Simulation summary

compound	system	theory	remark	initial-state contribution to the In 1s binding energy shift from the average over In atoms in the defect-free film [eV]	initial-state ΔBE(In 1s) vs. the same atom without the defect [eV]
non-crystalline In–Ga–Zn oxide with [In]:[Ga]:[Zn] = 1:1:2	In atom (with a share of the trapped electrons; neighbours O at 2.11, 2.12, 2.25 and 2.44 Å; nearest metal Ga at 2.67 Å; 4.56 Å from the defect) at interstitial H (charge -1; as a hydroxyl; nearest metals Zn at 2.5 Å, Zn at 2.6 Å, Zn at 2.6 Å, Zn at 2.6 Å and In at 2.7 Å)	r²SCAN	not checked against measurements; a learned potential made the glass; it may ionize in a larger cell; metals trap two of the electrons, and in HSE06 such forms are almost never as stable as charge +1; includes a lasting rearrangement of the glass; without the cell's charged background, about 0.2 eV higher per unit of positive charge; with the core hole its sign may differ	0.30	0.21
a-In<sub>2</sub>O<sub>3</sub>	In atom (bonded to 6 O; 3.04 Å from the defect) at an O vacancy holding one H (charge +1; as H on metal; the missing O was bonded to 4 In; nearest metals In at 2.3 Å, In at 2.4 Å, In at 2.5 Å, In at 2.5 Å and In at 3.0 Å)	r²SCAN	not checked against measurements; a learned potential made the glass; without the cell's charged background, about 0.2 eV higher per unit of positive charge; with the core hole its sign may differ	-0.01	0.11
amorphous InGaO_x (In/Ga = 2/1)	In atom (bonded to 5 O; 2.63 Å from the defect) at interstitial H (charge +1; as a hydroxyl; nearest metals Ga at 2.4 Å, In at 2.6 Å, Ga at 2.9 Å, In at 2.9 Å and In at 3.1 Å)	r²SCAN	not checked against measurements; a learned potential made the glass; without the cell's charged background, about 0.2 eV higher per unit of positive charge; with the core hole its sign may differ	0.38	0.34
non-crystalline In–Ga–Zn oxide with [In]:[Ga]:[Zn] = 5:1:6	In atom (bonded to 6 O; 2.54 Å from the defect) at interstitial H (charge +1; as a hydroxyl; nearest metals Zn at 2.2 Å, In at 2.5 Å, Zn at 2.5 Å, In at 2.5 Å and In at 2.6 Å)	r²SCAN	not checked against measurements; a learned potential made the glass; without the cell's charged background, about 0.2 eV higher per unit of positive charge; with the core hole its sign may differ	-0.30	0.13
non-crystalline In–Ga–Zn oxide with [In]:[Ga]:[Zn] = 4:2:3	In atom (with a share of the trapped electrons; neighbours O at 2.16, 2.19, 2.24 and 2.24 Å; nearest metal In at 3.16 Å; 1.96 Å from the defect) at an O vacancy holding one H (charge -1; as H on metal; the missing O was bonded to 3 In and 1 Zn; nearest metals In at 2.0 Å, In at 2.0 Å, Zn at 2.3 Å, In at 2.7 Å and Zn at 3.2 Å)	r²SCAN	not checked against measurements; a learned potential made the glass; it may ionize in a larger cell; metals trap two of the electrons, and in HSE06 such forms are almost never as stable as charge +1; without the cell's charged background, about 0.2 eV higher per unit of positive charge; with the core hole its sign may differ	-0.13	0.02
amorphous In-Ga-Zn oxide (In:Ga:Zn = 4:1:1)	In atom (bonded to 6 O; 3.54 Å from the defect) at interstitial H (charge -1; as H on metal; nearest metals Ga at 1.6 Å, In at 2.0 Å, In at 3.1 Å, In at 3.3 Å and In at 3.4 Å)	r²SCAN	not checked against measurements; a learned potential made the glass; usually not the lowest form at this charge; includes a lasting rearrangement of the glass; without the cell's charged background, about 0.2 eV higher per unit of positive charge; with the core hole its sign may differ	-0.32	0.13
non-crystalline In–Ga–Zn oxide with [In]:[Ga]:[Zn] = 2:1:3	In atom (bonded to 6 O; 3.95 Å from the defect) at an O vacancy holding one H (charge +1; as H on metal; the missing O was bonded to 2 In and 2 Zn; nearest metals Zn at 2.0 Å, In at 2.1 Å, In at 2.4 Å, Zn at 2.5 Å and Zn at 3.5 Å)	r²SCAN	not checked against measurements; a learned potential made the glass; without the cell's charged background, about 0.2 eV higher per unit of positive charge; with the core hole its sign may differ	-0.06	0.02
amorphous In-Ga oxide (In:Ga = 1:2)	In atom (bonded to 5 O; to 6 O without the defect; 3.90 Å from the defect) at interstitial H (charge -1; as H on metal; nearest metals Ga at 1.5 Å, Ga at 2.8 Å, Ga at 3.0 Å, Ga at 3.3 Å and In at 3.4 Å)	r²SCAN	not checked against measurements; a learned potential made the glass; usually not the lowest form at this charge; without the cell's charged background, about 0.2 eV higher per unit of positive charge; with the core hole its sign may differ	0.08	-0.29
non-crystalline In–Ga–Zn oxide with [In]:[Ga]:[Zn] = 3:1:1	In atom (bonded to 6 O; 2.88 Å from the defect) at an O vacancy holding two H (charge 0; as two H on metals; the missing O was bonded to 4 In; nearest metals In at 2.1 Å, In at 2.2 Å, In at 2.4 Å, In at 2.6 Å and In at 3.8 Å)	r²SCAN	not checked against measurements; a learned potential made the glass; the structure isn't a minimum in HSE06; with the core hole its sign may differ	-0.41	0.03
amorphous InZnO_x (In/Zn = 1/2)	In atom (bonded to 5 O; to 6 O without the defect; 2.46 Å from the defect) at an O vacancy (charge +2; the missing O was bonded to 2 In and 2 Zn; nearest metals Zn at 1.9 Å, In at 1.9 Å, Zn at 2.0 Å, In at 2.5 Å and Zn at 3.0 Å)	r²SCAN	not checked against measurements; a learned potential made the glass; without the cell's charged background, about 0.2 eV higher per unit of positive charge; with the core hole its sign may differ	0.23	0.19
non-crystalline In–Ga–Zn oxide with [In]:[Ga]:[Zn] = 3:2:1	In atom (bonded to 5 O; to 6 O without the defect; 3.89 Å from the defect) at an O vacancy with one H 2.8 Å away (charge -1; as H on metal; the missing O was bonded to 4 In; the metals nearest to the vacant site are In at 1.7 Å, In at 2.0 Å, In at 2.2 Å, In at 2.4 Å and Ga at 3.4 Å)	r²SCAN	not checked against measurements; a learned potential made the glass; it may ionize in a larger cell; metals trap two of the electrons, and in HSE06 such forms are almost never as stable as charge +1; without the cell's charged background, about 0.2 eV higher per unit of positive charge; with the core hole its sign may differ	-0.19	0.01
amorphous InZnO_x (In/Zn = 1/1)	In atom (bonded to 5 O; 2.88 Å from the defect) at an O vacancy holding one H (charge +1; as H on metal; the missing O was bonded to 3 In and 1 Zn; nearest metals Zn at 1.8 Å, In at 2.2 Å, In at 2.3 Å, In at 2.8 Å and In at 2.9 Å)	r²SCAN	not checked against measurements; a learned potential made the glass; without the cell's charged background, about 0.2 eV higher per unit of positive charge; with the core hole its sign may differ	-0.11	0.03
amorphous InZnO_x (In/Zn = 1/5)	In atom (with a share of the trapped electrons; neighbours O at 2.13, 2.22, 2.29 and 2.34 Å; nearest metal Zn at 2.55 Å; 1.93 Å from the defect) at an O vacancy with one H 4.0 Å away (charge -1; as H on metal; the missing O was bonded to 4 Zn; the metals nearest to the vacant site are In at 1.9 Å, Zn at 2.0 Å, Zn at 2.0 Å, Zn at 2.0 Å and In at 3.2 Å)	r²SCAN	not checked against measurements; a learned potential made the glass; it may ionize in a larger cell; metals trap two of the electrons, and in HSE06 such forms are almost never as stable as charge +1; without the cell's charged background, about 0.2 eV higher per unit of positive charge; with the core hole its sign may differ	0.12	-0.07
non-crystalline In–Ga–Zn oxide with [In]:[Ga]:[Zn] = 2:1:1	In atom (bonded to 6 O; to 7 O without the defect; 2.42 Å from the defect) at interstitial H (charge -1; as a hydroxyl; nearest metals Ga at 2.2 Å, Zn at 2.3 Å, In at 2.4 Å, In at 3.0 Å and In at 3.0 Å)	r²SCAN	not checked against measurements; a learned potential made the glass; it may ionize in a larger cell; metals trap two of the electrons, and in HSE06 such forms are almost never as stable as charge +1; without the cell's charged background, about 0.2 eV higher per unit of positive charge; with the core hole its sign may differ	-0.29	0.08
amorphous InGaO_x (In/Ga = 1/1)	In atom (neighbours O at 2.08, 2.10, 2.12, 2.16 and 2.17 Å; nearest metal Ga at 3.26 Å; 1.92 Å from the defect) at an O vacancy (charge +2; the missing O was bonded to 1 In and 2 Ga; nearest metals Ga at 1.8 Å, In at 1.9 Å, Ga at 2.9 Å, Ga at 3.2 Å and In at 3.7 Å)	r²SCAN	not checked against measurements; a learned potential made the glass; without the cell's charged background, about 0.2 eV higher per unit of positive charge; with the core hole its sign may differ	0.04	0.46
non-crystalline In–Ga–Zn oxide with [In]:[Ga]:[Zn] = 10:1:1	In atom (bonded to 4 O and 1 H; to 5 O without the defect; 1.99 Å from the defect) at an O vacancy with one H 2.6 Å away (charge -1; as H on metal; the missing O was bonded to 3 In; the metals nearest to the vacant site are In at 1.9 Å, In at 2.2 Å, In at 2.3 Å, In at 2.9 Å and Zn at 3.2 Å)	r²SCAN	not checked against measurements; a learned potential made the glass; it may ionize in a larger cell; metals trap two of the electrons, and in HSE06 such forms are almost never as stable as charge +1; without the cell's charged background, about 0.2 eV higher per unit of positive charge; with the core hole its sign may differ	0.40	0.26